First-principles data

Ir5Nb3 (Amm2, No. 38)
functional: MACE-MPA-0 (machine-learned potential)
volume: 15.6 Å³/atom

AuYP2 (I-4m2, No. 119)
functional: r2SCAN
volume: 19.9 Å³/atom

Hg3Zn3Se4Te2 (Cm)
functional: PBEsol
volume: 27.3 Å³/atom

SnZr4C2Se (P-6m2, No. 187)
functional: MACE-MPA-0 (machine-learned potential)
volume: 17.3 Å³/atom

Rb2SrIn (P4/mmm)
functional: HSE06
volume: 57.7 Å³/atom

InZnSr4 (P4/mmm, No. 123), [001] axis strained uniaxially by +2.4%
functional: SevenNet-0 (machine-learned potential)
volume: 40.5 Å³/atom

In3ZnAsTe4 (P1, No. 1)
functional: HSE06
volume: 33.1 Å³/atom

AlYLi2Se2S2 (C2, No. 5)
functional: r2SCAN0
volume: 23.7 Å³/atom

ZnIn3Ca (I4mm, No. 107)
functional: r2SCAN
volume: 24.8 Å³/atom

Ag2RhCoTe8 (C2/m, No. 12)
functional: HSE06
volume: 26.3 Å³/atom

GaAgMgSe3 (Cm, No. 8)
functional: r2SCAN+D3(BJ)
volume: 25.0 Å³/atom

SnZnAg2Te4 (I-4, No. 82)
functional: N12
volume: 31.7 Å³/atom